{"formula": "surface reaction CCC_ads → C2_ads + C_ads over Mo(321)", "xc": "r2SCAN+rVV10//rev-vdW-DF2", "remark": "not checked against measurements", "reaction energy (each species adsorbed separately) [eV]": -0.53}
{"formula": "reaction Ru(Me-amd)(CO)2* → Ru(Me-amd)(CO)* + CO* on Ru(10-11)", "case": "Me-amd: N,N'-dimethylacetamidinate", "xc": "optB88-vdW//rev-vdW-DF2", "remark": "this method puts whole depositions too far uphill; close to its periodic image, so may depend on the cell's size", "reaction energy (each species adsorbed separately) [eV]": -0.16}